{"compound": "Pd6La2SbP", "space_group": "#59", "method": "r2SCAN meta-GGA", "absolute value of the nuclear quadrupole coupling constant of antimony [MHz]": 83.0, "highest zero-field quadrupole resonance frequency of the Sb nuclei [MHz]": 22.0, "P-site Vzz [×10²¹ V/m²]": 0.86, "EFG asymmetry parameter η at the P site": 0.97}
{"compound": "hafnium nickel sulfide Hf6Ni2S", "space_group": "#12", "method": "r2SCAN meta-GGA", "absolute value of the nuclear quadrupole coupling constant of sulfur [MHz]": 1.59, "highest zero-field quadrupole resonance frequency of the S nuclei [MHz]": 0.917}
{"compound": "LaPd4CuGa2 intermetallic", "space_group": "#166", "method": "r2SCAN meta-GGA", "absolute value of the nuclear quadrupole coupling constant of copper [MHz]": 1.74, "highest zero-field quadrupole resonance frequency of the Cu nuclei [MHz]": 0.869, "Ga-site Vzz [×10²¹ V/m²]": 4.95, "EFG asymmetry parameter η at the Ga site": 0.00, "absolute value of the nuclear quadrupole coupling constant of gallium [MHz]": 20.5, "highest zero-field quadrupole resonance frequency of the Ga nuclei [MHz]": 10.2}
{"compound": "InV4Te8", "space_group": "F-43m", "method": "r2SCAN+rVV10", "absolute value of the nuclear quadrupole coupling constant of vanadium [MHz]": 4.77, "highest zero-field quadrupole resonance frequency of the V nuclei [MHz]": 1.02}
{"compound": "Sr3LaAs3", "space_group": "P213", "method": "r2SCAN+rVV10", "absolute value of the nuclear quadrupole coupling constant of arsenic [MHz]": 42.9, "highest zero-field quadrupole resonance frequency of the As nuclei [MHz]": 21.5}
{"compound": "Sc2ZrZn6 intermetallic", "space_group": "#191", "method": "r2SCAN meta-GGA", "absolute value of the nuclear quadrupole coupling constant of zirconium [MHz]": 38.0, "highest zero-field quadrupole resonance frequency of the Zr nuclei [MHz]": 11.4, "Zn-site Vzz [×10²¹ V/m²]": 6.66, "EFG asymmetry parameter η at the Zn site": 0.36, "absolute value of the nuclear quadrupole coupling constant of zinc [MHz]": 19.6, "highest zero-field quadrupole resonance frequency of the Zn nuclei [MHz]": 5.75}
{"compound": "lanthanum bismuth sulfide La3Bi2S", "space_group": "#164", "method": "r2SCAN+rVV10", "absolute value of the nuclear quadrupole coupling constant of sulfur [MHz]": 2.74, "highest zero-field quadrupole resonance frequency of the S nuclei [MHz]": 1.37}
{"compound": "calcium indium germanide Ca4InGe", "space_group": "#15", "method": "r2SCAN meta-GGA", "absolute value of the nuclear quadrupole coupling constant of germanium [MHz]": 78.7, "highest zero-field quadrupole resonance frequency of the Ge nuclei [MHz]": 13.1}
{"compound": "CaMn4Sn6 intermetallic", "space_group": "#121", "method": "r2SCAN meta-GGA", "absolute value of the nuclear quadrupole coupling constant of manganese [MHz]": 40.8, "highest zero-field quadrupole resonance frequency of the Mn nuclei [MHz]": 10.9}
{"compound": "YbBa2SbO6", "space_group": "#225", "method": "r2SCAN meta-GGA", "absolute value of the nuclear quadrupole coupling constant of antimony [MHz]": 1.14, "highest zero-field quadrupole resonance frequency of the Sb nuclei [MHz]": 0.343, "O-site Vzz [×10²¹ V/m²]": 7.11, "EFG asymmetry parameter η at the O site": 0.04, "absolute value of the nuclear quadrupole coupling constant of oxygen [MHz]": 4.40, "highest zero-field quadrupole resonance frequency of the O nuclei [MHz]": 1.32}
{"compound": "BaB2S6", "space_group": "#64", "method": "r2SCAN meta-GGA", "absolute value of the nuclear quadrupole coupling constant of boron [MHz]": 0.118, "highest zero-field quadrupole resonance frequency of the B nuclei [MHz]": 0.062}
{"compound": "europium ruthenium germanide EuRuGe", "space_group": "#129", "method": "r2SCAN meta-GGA", "absolute value of the nuclear quadrupole coupling constant of ruthenium [MHz]": 79.8, "highest zero-field quadrupole resonance frequency of the Ru nuclei [MHz]": 23.9, "Ge-site Vzz [×10²¹ V/m²]": -0.40, "EFG asymmetry parameter η at the Ge site": 0.00, "absolute value of the nuclear quadrupole coupling constant of germanium [MHz]": 1.89, "highest zero-field quadrupole resonance frequency of the Ge nuclei [MHz]": 0.315}